{"formula": "amorphous InGaZnO4 (cooled at 3 K/ps)", "case": "Ga atom (neighbours O at 1.83, 1.91, 1.91, 1.99 and 2.13 Å; H at 2.13 Å; nearest metal Ga at 2.89 Å; 2.13 Å from the defect) at interstitial H (charge 0; as H on metal; nearest metals In at 2.0 Å, Ga at 2.1 Å, Ga at 2.7 Å, Ga at 2.7 Å and In at 2.8 Å)", "xc": "r2SCAN", "remark": "a learned potential made the glass; the structure isn't a minimum in HSE06; this form is never the stable one in HSE06", "net s spin on the atom (in its PAW sphere) [electrons]": -0.004, "net p spin on the atom (in its PAW sphere) [electrons]": -0.005, "net d spin on the atom (in its PAW sphere) [electrons]": 0.007}
{"formula": "amorphous ternary oxide containing gallium and zinc in a mole ratio of 5 to 1", "case": "H atom (neighbours Ga at 1.62 Å (which has 3 O), Zn at 1.79 Å (3 O); nearest O at 2.58 and 2.61 Å) at an O vacancy holding one H (charge 0; as H on metal; the missing O was bonded to 2 Ga and 1 Zn; nearest metals Ga at 1.8 Å, Ga at 2.0 Å, Zn at 2.4 Å, Ga at 3.1 Å and Ga at 3.1 Å)", "xc": "HSE06 on r²SCAN geometries", "remark": "a learned potential made the glass; this form is never the stable one in HSE06", "net s spin on the atom (in its PAW sphere) [electrons]": 0.001}
{"formula": "amorphous In-Ga-Zn oxide (In:Ga:Zn = 1:3:6)", "case": "Ga atom (neighbours O at 1.86, 1.87 and 1.93 Å; nearest metal Zn at 3.03 Å; 1.75 Å from the defect) with the most spin in its sphere at an O vacancy (charge +1; the missing O was bonded to 2 Ga and 1 Zn; nearest metals Ga at 1.7 Å, Zn at 2.6 Å, Zn at 3.1 Å, Ga at 3.2 Å and Zn at 3.5 Å)", "xc": "HSE06 on r²SCAN geometries", "remark": "a learned potential made the glass; this form is never the stable one in HSE06", "net s spin on the atom (in its PAW sphere) [electrons]": 0.176, "net p spin on the atom (in its PAW sphere) [electrons]": 0.128, "net d spin on the atom (in its PAW sphere) [electrons]": 0.002}
{"formula": "amorphous ternary oxide containing gallium and zinc in a mole ratio of 1 to 1", "case": "Ga atom (neighbours O at 1.82, 1.92 and 1.92 Å; nearest metal Zn at 3.06 Å; 1.77 Å from the defect) with the most spin in its sphere at an O vacancy (charge +1; the missing O was bonded to 2 Ga and 1 Zn; nearest metals Ga at 1.8 Å, Zn at 2.2 Å, Ga at 2.9 Å, Zn at 2.9 Å and Ga at 3.2 Å)", "xc": "LAK on r²SCAN geometries", "remark": "a learned potential made the glass; this form is never the stable one in HSE06", "net s spin on the atom (in its PAW sphere) [electrons]": 0.140, "net p spin on the atom (in its PAW sphere) [electrons]": 0.120, "net d spin on the atom (in its PAW sphere) [electrons]": 0.000}